DFT results

| crystal | symmetry | method | me* [m0] |
|---|---|---|---|
| monoclinic CsDyMo2O8 | P2/c, no. 13 | DFT-r2SCAN | 3.20 |
| TlH2AsO4 | I-42d | DFT-r2SCAN | 1.20 |
| potassium rhodizonate (KC3O3) | - | DFT-r2SCAN | 4.90 |
| monoclinic C10H7ClN2O2 | P2_1, no. 4 | r2SCAN+rVV10 | 3.50 |
| K2AsS3 | C2/m | r2SCAN+rVV10 | 1.20 |
| orthorhombic CsCaGaS3 | Cmcm, no. 63 | r2SCAN+rVV10 | 0.44 |
| tetragonal Na2VO(P2O7) | P4bm, no. 100 | r2SCAN+U | 23.00 |
| monoclinic Ag3Cl4F | Cc, no. 9 | r2SCAN+rVV10 | 8.30 |